Simulation summary

SrEuTi2O6 (space group Cmmm) by r2SCAN meta-GGA -> computed band gap 0.00 eV
Hg4CsSb3 (space group P4/mmm) by r2SCAN meta-GGA -> shear modulus 14 GPa, Young's modulus 37 GPa
BaLi2GeSe4 (space group I-42m) by HSEsol -> magnetic moment 0.00 μB/atom
WVO4 (space group I41md) by r²SCAN+U -> largest atomic moment 1.60 μB, magnetisation 0.53 T, size of the spin polarisation at Fermi level 100 %, lead of parallel spins over the best other order 36.3 meV per magnetic atom
TiCo2O5 (space group Cc) by r²SCAN+rVV10 -> volume 9.2 Å³/atom
HgCs3Br5 (space group I4/mcm) by r²SCAN+rVV10 -> shear modulus 7 GPa, Young's modulus 18 GPa
Ga3Cr5 (space group I4/mcm) by r2SCAN meta-GGA -> largest atomic moment 3.16 μB, magnetisation 0.00 T, size of the spin polarisation at Fermi level 0.0 %, lead of parallel spins over the best other order -508 meV per magnetic atom
GeP2S (space group Pmn21) by HSE06 hybrid DFT -> computed band gap 1.26 eV
LiBO2 (lithium metaborate) (space group P21/c) by r²SCAN+rVV10 -> formation energy -2.57 eV/atom [expt.: formation enthalpy = -1032.2 kJ/mol (298.15 K)]
Ni5Be4B (space group C2/m) by r2SCAN meta-GGA -> formation energy -0.38 eV/atom
Tl4MnS3 (space group P-3m1) by r2SCAN meta-GGA -> largest atomic moment 4.39 μB, magnetisation 0.00 T, lead of parallel spins over the best other order -8 meV per magnetic atom
BaTiO3 (barium titanium oxide) (space group Cmc21), compare: structure by RPBE against the same structure -> energy in RPBE above the lower structure in its try's report -2 meV per atom